First-principles data

When an O atom (neighbours In at 2.11 Å (which has 5 O), In at 2.22 Å (6 O), In at 2.23 Å (6 O), In at 2.26 Å (6 O)) in amorphous In2O3 (defect-free, quenched sample 1, 1 eV broadening, energy scale calibrated to ZnO's measured peak) is calculated with r2SCAN with half a core hole (remark: such values missed their lab check; a learned potential made the glass), the O K-edge absorption threshold (taken at a cross-section of 0.25 Mb) is 531.24 eV, the O K-edge absorption centroid position in the 528–548 eV window is 538.41 eV, the X-ray absorption peak energy E$_p$ (O K edge, 1st of 2 peaks) is 533.0 eV and the O K-edge photoabsorption peak location (no. 2 of 2) is 536.9 eV.

We ran r2SCAN with half a core hole on an O atom (of a hydroxyl; neighbours Zn at 1.93 Å (which has 4 O), In at 2.08 Å (6 O); H at 0.986 Å; 0.99 Å from the defect) at interstitial H (charge +1; as a hydroxyl; nearest metals Zn at 2.5 Å, In at 2.6 Å, Ga at 3.0 Å, In at 3.0 Å and In at 3.2 Å) in amorphous form of InGaZnO$_4$ (1 eV line broadening, absolute energy scale set by the measured peak of ZnO) (remark: such values missed their lab check; a learned potential made the glass; includes a lasting rearrangement of the glass) and found that its O K-edge absorption threshold (taken at a cross-section of 0.25 Mb) is 533.25 eV, its O K-edge absorption centroid position in the 528–548 eV window is 540.19 eV and its oxygen K-shell absorption peak energy E$_p$ (only peak) is 540.0 eV.

When an O atom (neighbours Ga at 1.82 Å (which has 4 O), Ga at 1.83 Å (4 O), Ga at 1.85 Å (4 O)) in amorphous form of Ga$_2$O$_3$ (quenched sample no. 3, free of defects, convolved with a 1 eV broadening function, energies calibrated on the observed peak of ZnO) is calculated with r2SCAN with a full core hole (remark: such values missed their lab check; a learned potential made the glass), the O K-edge absorption threshold (taken at a cross-section of 0.25 Mb) is 533.82 eV, the O K-edge absorption centroid position in the 528–548 eV window is 539.17 eV and the oxygen K-shell absorption peak energy E$_p$ (only peak) is 538.7 eV.

When the O atom (of those within 4 Å) whose 1s level changes most at an O vacancy (charge 0) in amorphous In-Ga mixed oxide with a molar In-to-Ga ratio of 1:1 is calculated with LAK with a full core hole on r2SCAN geometries (remark: such values missed their lab check; a learned potential made the glass; some sites may ionize in a larger cell; some sites aren't minima in HSE06; some sites include a lasting rearrangement of the glass), the site-averaged O K-edge XANES onset energy (16 sites, 0.25 Mb cross-section criterion, 1 eV broadening, energy scale aligned with the measured ZnO peak) is 531.62 eV, the oxygen K-edge X-ray absorption threshold, lowest of 16 sites, taken where the cross section reaches 0.25 Mb with 1 eV broadening and calibration against the measured peak of ZnO is 530.89 eV, the maximum O K-edge absorption onset over 16 sites (cross-section threshold 0.25 Mb, 1 eV broadening, calibrated to the measured ZnO peak) is 533.08 eV, the 1σ spread in the O K-edge onset energy across 16 sites is 0.65 eV, the intensity-weighted mean energy of O K-edge absorption in the 528–548 eV range, averaged over 16 sites, with spectra broadened by 1 eV and calibrated to the measured peak of ZnO is 538.46 eV and the center of gravity of the O K-edge absorption spectrum between 528 and 548 eV (broadened by 1 eV, calibrated against the measured peak of ZnO, lowest of 16 sites) is 537.92 eV.

When an O atom (neighbours Ga at 1.94 Å (which has 5 O), Ga at 2.00 Å (5 O), In at 2.18 Å (5 O), In at 2.22 Å (6 O)) in amorphous InGaZnO_x (In/Ga/Zn molar ratio 4/2/3) (quenched sample no. 1, free of defects, convolved with a 1 eV broadening function, energies calibrated on the observed peak of ZnO) is calculated with r2SCAN with half a core hole (remark: such values missed their lab check; a learned potential made the glass), the O K-edge absorption threshold (taken at a cross-section of 0.25 Mb) is 532.21 eV, the O K-edge absorption centroid position in the 528–548 eV window is 539.25 eV, the X-ray absorption peak energy E$_p$ (O K edge, 1st of 4 peaks) is 534.2 eV, the O K-edge photoabsorption peak location (no. 2 of 4) is 537.8 eV, the position of the 3rd of 4 oxygen K-edge X-ray absorption peaks is 540.9 eV and the 4th peak energy in O K-XANES (of 4 peaks) is 546.5 eV.

We ran r2SCAN with a full core hole on an O atom (neighbours Zn at 1.82 Å (which has 4 O), Zn at 1.89 Å (4 O), Zn at 1.91 Å (4 O); 2.63 Å from the defect) at an O vacancy (charge +2; the missing O was bonded to 1 Ga and 2 Zn; nearest metals Zn at 1.9 Å, Ga at 2.4 Å, Zn at 2.5 Å, Ga at 2.8 Å and Zn at 3.6 Å) in amorphous In-Ga-Zn oxide (In:Ga:Zn = 1:3:6) (1 eV broadening, energy scale calibrated to ZnO's measured peak) (remark: such values missed their lab check; a learned potential made the glass) and found that its O K-edge absorption threshold (taken at a cross-section of 0.25 Mb) is 531.27 eV, its O K-edge absorption centroid position in the 528–548 eV window is 539.08 eV, its X-ray absorption peak energy E$_p$ (O K edge, 1st of 4 peaks) is 534.2 eV, its O K-edge photoabsorption peak location (no. 2 of 4) is 536.4 eV, its position of the 3rd of 4 oxygen K-edge X-ray absorption peaks is 540.8 eV and its 4th peak energy in O K-XANES (of 4 peaks) is 543.0 eV.

We ran r2SCAN with half a core hole on an O atom (neighbours In at 2.14 Å (which has 5 O), In at 2.18 Å (6 O), In at 2.29 Å (4 O), In at 2.34 Å (6 O); 2.76 Å from the defect) at an O vacancy (charge 0; the missing O was bonded to 3 In; nearest metals In at 1.7 Å, In at 2.0 Å, In at 2.1 Å, In at 3.7 Å and In at 3.7 Å) in amorphous In-Ga mixed oxide with a molar In-to-Ga ratio of 3:1 (1 eV line broadening, absolute energy scale set by the measured peak of ZnO) (remark: such values missed their lab check; a learned potential made the glass; the structure isn't a minimum in HSE06; it may ionize in a larger cell) and found that its O K-edge absorption threshold (taken at a cross-section of 0.25 Mb) is 530.92 eV, its O K-edge absorption centroid position in the 528–548 eV window is 537.65 eV, its X-ray absorption peak energy E$_p$ (O K edge, 1st of 3 peaks) is 533.4 eV, its O K-edge photoabsorption peak location (no. 2 of 3) is 535.1 eV and its position of the 3rd of 3 oxygen K-edge X-ray absorption peaks is 536.9 eV.

When an O atom (neighbours Zn at 1.98 Å (which has 4 O), In at 2.12 Å (5 O), In at 2.17 Å (5 O), In at 2.26 Å (6 O)) in amorphous InGaZnO_x (In/Ga/Zn molar ratio 5/1/3) (quenched sample no. 4, free of defects, convolved with a 1 eV broadening function, energies calibrated on the observed peak of ZnO) is calculated with r2SCAN with half a core hole (remark: such values missed their lab check; a learned potential made the glass), the O K-edge absorption threshold (taken at a cross-section of 0.25 Mb) is 531.76 eV, the O K-edge absorption centroid position in the 528–548 eV window is 538.39 eV, the X-ray absorption peak energy E$_p$ (O K edge, 1st of 2 peaks) is 534.2 eV and the O K-edge photoabsorption peak location (no. 2 of 2) is 540.4 eV.

We ran r2SCAN with half a core hole on an O atom (of a hydroxyl; neighbours Zn at 2.09 Å (which has 4 O), In at 2.19 Å (6 O), In at 2.20 Å (6 O); H at 0.998 Å; 1.0 Å from the defect) at interstitial H (charge +1; as a hydroxyl; nearest metals In at 2.6 Å, Zn at 2.7 Å, In at 2.7 Å, In at 2.7 Å and In at 2.8 Å) in amorphous InGaZnO_x (In/Ga/Zn molar ratio 2/1/2) (1 eV line broadening, absolute energy scale set by the measured peak of ZnO) (remark: such values missed their lab check; a learned potential made the glass) and found that its O K-edge absorption threshold (taken at a cross-section of 0.25 Mb) is 533.16 eV, its O K-edge absorption centroid position in the 528–548 eV window is 540.17 eV, its X-ray absorption peak energy E$_p$ (O K edge, 1st of 2 peaks) is 535.2 eV and its O K-edge photoabsorption peak location (no. 2 of 2) is 540.9 eV.

When an O atom (neighbours Ga at 1.88 Å (which has 4 O), In at 2.10 Å (4 O), In at 2.12 Å (5 O); 2.56 Å from the defect) at an O vacancy (charge +2; the missing O was bonded to 3 In; nearest metals In at 2.6 Å, In at 2.6 Å, In at 2.7 Å, In at 3.1 Å and In at 3.5 Å) in amorphous InGaZnO_x (In/Ga/Zn molar ratio 3/1/1) (1 eV line broadening, absolute energy scale set by the measured peak of ZnO) is calculated with LAK with a full core hole on r2SCAN geometries (remark: such values missed their lab check; a learned potential made the glass), the O K-edge absorption threshold (taken at a cross-section of 0.25 Mb) is 531.60 eV, the O K-edge absorption centroid position in the 528–548 eV window is 538.24 eV, the X-ray absorption peak energy E$_p$ (O K edge, 1st of 4 peaks) is 532.9 eV, the O K-edge photoabsorption peak location (no. 2 of 4) is 539.9 eV, the position of the 3rd of 4 oxygen K-edge X-ray absorption peaks is 542.1 eV and the 4th peak energy in O K-XANES (of 4 peaks) is 545.4 eV.

When a random O atom in amorphous In-Ga-Zn oxide (In:Ga:Zn = 1:2:1) (defect-free) is calculated with r2SCAN with a full core hole (remark: such values missed their lab check; a learned potential made the glass), the site-averaged O K-edge XANES onset energy (32 sites, 0.25 Mb cross-section criterion, 1 eV broadening, energy scale aligned with the measured ZnO peak) is 532.28 eV, the oxygen K-edge X-ray absorption threshold, lowest of 32 sites, taken where the cross section reaches 0.25 Mb with 1 eV broadening and calibration against the measured peak of ZnO is 531.06 eV, the maximum O K-edge absorption onset over 32 sites (cross-section threshold 0.25 Mb, 1 eV broadening, calibrated to the measured ZnO peak) is 533.23 eV, the 1σ spread in the O K-edge onset energy across 32 sites is 0.53 eV, the onset energy of oxygen K-shell absorption (0.25 Mb crossing, 1 eV spectral broadening, calibrated with the measured ZnO peak, average of the 3 atoms with bonds to 2 Ga and 1 Zn) is 532.61 eV and the onset energy of oxygen K-shell absorption (0.25 Mb crossing, 1 eV spectral broadening, calibrated with the measured ZnO peak, average of the 4 atoms with bonds to 2 In and 1 Ga) is 531.70 eV.

When an O atom (neighbours Zn at 1.96 Å (which has 4 O), In at 2.07 Å (5 O), In at 2.34 Å (6 O)) in amorphous In-Ga-Zn oxide (In:Ga:Zn = 3:1:2) (defect-free, quenched sample 3, 1 eV broadening, energy scale calibrated to ZnO's measured peak) is calculated with r2SCAN with a full core hole (remark: such values missed their lab check; a learned potential made the glass), the O K-edge absorption threshold (taken at a cross-section of 0.25 Mb) is 530.73 eV, the O K-edge absorption centroid position in the 528–548 eV window is 538.08 eV, the X-ray absorption peak energy E$_p$ (O K edge, 1st of 3 peaks) is 533.0 eV, the O K-edge photoabsorption peak location (no. 2 of 3) is 536.4 eV and the position of the 3rd of 3 oxygen K-edge X-ray absorption peaks is 543.3 eV.

When an O atom (neighbours Ga at 1.86 Å (which has 4 O), Zn at 1.99 Å (4 O), Zn at 2.00 Å (5 O), In at 2.42 Å (6 O); 2.08 Å from the defect) at an O vacancy (charge +2; the missing O was bonded to 2 In and 2 Zn; nearest metals Zn at 2.3 Å, In at 2.4 Å, Zn at 2.5 Å, In at 2.6 Å and Zn at 3.0 Å) in amorphous InGaZnO_x (In/Ga/Zn molar ratio 5/1/6) (1 eV line broadening, absolute energy scale set by the measured peak of ZnO) is calculated with r2SCAN with half a core hole (remark: such values missed their lab check; a learned potential made the glass), the O K-edge absorption threshold (taken at a cross-section of 0.25 Mb) is 532.08 eV, the O K-edge absorption centroid position in the 528–548 eV window is 539.11 eV, the X-ray absorption peak energy E$_p$ (O K edge, 1st of 3 peaks) is 535.3 eV, the O K-edge photoabsorption peak location (no. 2 of 3) is 537.7 eV and the position of the 3rd of 3 oxygen K-edge X-ray absorption peaks is 543.7 eV.

We ran r2SCAN with a full core hole on an O atom (neighbours Ga at 1.84 Å (which has 5 O), Ga at 1.85 Å (4 O), In at 2.21 Å (5 O)) in amorphous In-Ga-Zn oxide (In:Ga:Zn = 1:3:2) (defect-free, quenched sample 2, rearranged to a lower form, 1 eV broadening, energy scale calibrated to ZnO's measured peak) (remark: such values missed their lab check; a learned potential made the glass) and found that its O K-edge absorption threshold (taken at a cross-section of 0.25 Mb) is 531.96 eV, its O K-edge absorption centroid position in the 528–548 eV window is 538.86 eV, its X-ray absorption peak energy E$_p$ (O K edge, 1st of 4 peaks) is 535.3 eV, its O K-edge photoabsorption peak location (no. 2 of 4) is 537.3 eV, its position of the 3rd of 4 oxygen K-edge X-ray absorption peaks is 540.9 eV and its 4th peak energy in O K-XANES (of 4 peaks) is 546.5 eV.

When an O atom (neighbours Ga at 1.84 Å (which has 5 O), Zn at 1.98 Å (4 O), In at 2.11 Å (5 O), In at 2.35 Å (6 O)) in amorphous InGaZnO_x (In/Ga/Zn molar ratio 1/1/2) (quenched sample no. 3, free of defects, convolved with a 1 eV broadening function, energies calibrated on the observed peak of ZnO) is calculated with LAK with a full core hole on r2SCAN geometries (remark: such values missed their lab check; a learned potential made the glass), the O K-edge absorption threshold (taken at a cross-section of 0.25 Mb) is 532.30 eV, the O K-edge absorption centroid position in the 528–548 eV window is 538.77 eV, the X-ray absorption peak energy E$_p$ (O K edge, 1st of 2 peaks) is 535.6 eV and the O K-edge photoabsorption peak location (no. 2 of 2) is 542.0 eV.

We ran LAK with a full core hole on r2SCAN geometries on an O atom (neighbours Zn at 1.92 Å (which has 4 O), In at 2.07 Å (6 O), In at 2.11 Å (6 O)) in amorphous InGaZnO_x (In/Ga/Zn molar ratio 10/1/1) (quenched sample no. 3, free of defects, convolved with a 1 eV broadening function, energies calibrated on the observed peak of ZnO) (remark: such values missed their lab check; a learned potential made the glass) and found that its O K-edge absorption threshold (taken at a cross-section of 0.25 Mb) is 530.86 eV, its O K-edge absorption centroid position in the 528–548 eV window is 538.44 eV, its X-ray absorption peak energy E$_p$ (O K edge, 1st of 3 peaks) is 532.8 eV, its O K-edge photoabsorption peak location (no. 2 of 3) is 535.7 eV and its position of the 3rd of 3 oxygen K-edge X-ray absorption peaks is 538.2 eV.

When an O atom (neighbours In at 2.07 Å (which has 5 O), In at 2.09 Å (6 O), In at 2.12 Å (6 O)) in amorphous In-Ga-Zn oxide (In:Ga:Zn = 2:2:1) (defect-free, quenched sample 2, 1 eV broadening, energy scale calibrated to ZnO's measured peak) is calculated with r2SCAN with half a core hole (remark: such values missed their lab check; a learned potential made the glass), the O K-edge absorption threshold (taken at a cross-section of 0.25 Mb) is 530.97 eV, the O K-edge absorption centroid position in the 528–548 eV window is 538.39 eV, the X-ray absorption peak energy E$_p$ (O K edge, 1st of 3 peaks) is 533.2 eV, the O K-edge photoabsorption peak location (no. 2 of 3) is 539.8 eV and the position of the 3rd of 3 oxygen K-edge X-ray absorption peaks is 546.1 eV.

When an O atom (neighbours Zn at 1.94 Å (which has 4 O), Zn at 1.96 Å (3 O), Zn at 2.16 Å (5 O), In at 2.27 Å (6 O); 2.52 Å from the defect) at an O vacancy (charge +2; the missing O was bonded to 1 In and 3 Zn; nearest metals Zn at 2.1 Å, In at 2.2 Å, Zn at 2.3 Å, Zn at 2.4 Å and In at 3.4 Å) in amorphous In-Zn mixed oxide with a molar In-to-Zn ratio of 1:3 (1 eV line broadening, absolute energy scale set by the measured peak of ZnO) is calculated with r2SCAN with a full core hole (remark: such values missed their lab check; a learned potential made the glass; includes a lasting rearrangement of the glass), the O K-edge absorption threshold (taken at a cross-section of 0.25 Mb) is 531.57 eV, the O K-edge absorption centroid position in the 528–548 eV window is 538.38 eV, the X-ray absorption peak energy E$_p$ (O K edge, 1st of 4 peaks) is 533.7 eV, the O K-edge photoabsorption peak location (no. 2 of 4) is 536.9 eV, the position of the 3rd of 4 oxygen K-edge X-ray absorption peaks is 538.8 eV and the 4th peak energy in O K-XANES (of 4 peaks) is 545.7 eV.

When an O atom (neighbours Ga at 1.81 Å (which has 4 O), Zn at 1.93 Å (4 O), In at 2.12 Å (6 O)) in amorphous In-Ga-Zn oxide (In:Ga:Zn = 2:1:1) (defect-free, quenched sample 4, rearranged to a lower form, 1 eV broadening, energy scale calibrated to ZnO's measured peak) is calculated with LAK with a full core hole on r2SCAN geometries (remark: such values missed their lab check; a learned potential made the glass), the O K-edge absorption threshold (taken at a cross-section of 0.25 Mb) is 531.89 eV, the O K-edge absorption centroid position in the 528–548 eV window is 538.40 eV, the X-ray absorption peak energy E$_p$ (O K edge, 1st of 3 peaks) is 534.1 eV, the O K-edge photoabsorption peak location (no. 2 of 3) is 538.6 eV and the position of the 3rd of 3 oxygen K-edge X-ray absorption peaks is 543.3 eV.

We ran r2SCAN with half a core hole on an O atom (neighbours Ga at 1.80 Å (which has 4 O), Zn at 1.97 Å (4 O), In at 2.13 Å (6 O)) in amorphous InGaZnO_x (In/Ga/Zn molar ratio 4/1/1) (quenched sample no. 1, free of defects, convolved with a 1 eV broadening function, energies calibrated on the observed peak of ZnO) (remark: such values missed their lab check; a learned potential made the glass) and found that its O K-edge absorption threshold (taken at a cross-section of 0.25 Mb) is 532.33 eV, its O K-edge absorption centroid position in the 528–548 eV window is 538.62 eV, its X-ray absorption peak energy E$_p$ (O K edge, 1st of 2 peaks) is 536.3 eV and its O K-edge photoabsorption peak location (no. 2 of 2) is 538.5 eV.

When an O atom (neighbours Ga at 1.81 Å (which has 4 O), Zn at 1.86 Å (4 O), Zn at 2.03 Å (5 O)) in amorphous InGaZnO_x (In/Ga/Zn molar ratio 1/1/4) (quenched sample no. 1, free of defects, convolved with a 1 eV broadening function, energies calibrated on the observed peak of ZnO) is calculated with r2SCAN with half a core hole (remark: such values missed their lab check; a learned potential made the glass), the O K-edge absorption threshold (taken at a cross-section of 0.25 Mb) is 532.16 eV, the O K-edge absorption centroid position in the 528–548 eV window is 538.99 eV, the X-ray absorption peak energy E$_p$ (O K edge, 1st of 4 peaks) is 536.2 eV, the O K-edge photoabsorption peak location (no. 2 of 4) is 538.6 eV, the position of the 3rd of 4 oxygen K-edge X-ray absorption peaks is 542.8 eV and the 4th peak energy in O K-XANES (of 4 peaks) is 545.1 eV.